When ordered In0.5Al0.5As (P3m1) (-1% biaxial strain in the (11-20) plane) is calculated with HSE06, the lattice constant a is 4.128 Å, the lattice parameter c is 6.770 Å, the ρ is 4.807 g/cm³, the mean NN distance is 2.489 Å, the min. As–1NN distance is 2.442 Å and the largest As–ligand distance in the first coordination shell is 2.626 Å. We ran vdW-DF3-opt2 on TiMo3 (Fm-3m) and found that its density of states N(E) averaged over approximately E_F ± 0.2 eV is 0.789 states/eV per atom and its average Fermi velocity is 5.780 10⁵ m/s. We ran sX-LDA on CeNF (R-3m) (on the lattice of ThNF) and found that its computed minimum direct band gap is 2.299 eV. We ran SevenNet-l3i5 (machine-learned potential) on LiRhSi2 (P4/nmm) and found that its ΔH_f is -0.44 eV/atom. When ordered InAs0.5P0.5 (P4/mmm) (+2.25% shear strain between [001] and [110]) is calculated with BEEF-vdW, the density of states N(E) averaged over approximately E_F ± 0.2 eV is 0.626 states/eV per atom and the average Fermi velocity is 6.083 10⁵ m/s. We ran optB86b-vdW+U on C10H24N2NiO6 (C2) (at 1 GPa) and found that its magnetic moment per atom is 0.05 μ_B/atom. When CSe2 (Cmce) (at 4 GPa) is calculated with rVV10, the harmonic average of the effective mass of holes over crystal directions is 0.363 m_e, the Hill-averaged shear modulus G_H is 10.51 GPa, the Young's modulus E in the Hill approximation is 28.24 GPa and the ν_VRH is 0.344. We ran PBEsol+SOC on HfS2 (P42/nmc) and found that its m_e* is 0.44 m_e. We ran r²SCAN+D3(BJ) on Te3As4 (R-3m) (+3% uniaxial strain along [0001]) and found that its E_strain is 1.781 meV atom⁻¹ and its longitudinal stress in uniaxial tension (+) or compression (−) is 0.729 GPa. We ran r²SCAN+SOC on Zr3Pt2NiGe3 (P3m1) (-0.5% biaxial strain in the (11-20) plane) and found that its computed E_gap is 0.84 eV. We ran vdW-DF2 on Cu4LiAl (C2/m) (+2% uniaxial strain along [001], other dimensions held) and found that its density of states N(E) averaged over approximately E_F ± 0.2 eV is 0.307 states/eV per atom, its E_strain is 1.786 meV atom⁻¹ and its longitudinal stress in uniaxial tension (+) or compression (−) is 2.150 GPa. We ran PBEsol on CePd2Al3In5 (Cm) (+3% biaxial strain in the (100) plane, other dimensions held) and found that its mean NN distance is 2.720 Å, its min. Al–1NN distance is 2.487 Å and its largest Al–ligand distance in the first coordination shell is 3.094 Å. We ran rVV10 on Bi4SSeTe4 (Cm) and found that its computed minimum direct band gap is 0.434 eV. When CrFe5Pd2 (I4/mmm) (on the lattice of CrFe5Cu2) is calculated with rVV10 (remark: doubtful), the density of states N(E) averaged over approximately E_F ± 0.2 eV is 0.857 states/eV per atom, the spin polarisation in the vicinity of the Fermi level is -7.13 %, the maximum spin magnetic moment on a single atom is 1.882 μ_B, the E_MAE (easy axis > 0) is 0.067 meV atom⁻¹, the K_MCA (> 0 for an easy axis) is 0.933 MJ/m³ and the element-resolved orbital moment for the most magnetic element is 0.046 μ_B. When TaPt2Se3Te3 (Cm) (at 8 GPa) is calculated with TM, the density of states N(E) averaged over approximately E_F ± 0.2 eV is 0.484 states/eV per atom. When In5Sn2 (C2/m) (+1% uniaxial strain along [100]) is calculated with r²SCAN (remark: doubtful), the density of states N(E) averaged over approximately E_F ± 0.2 eV is 0.441 states/eV per atom.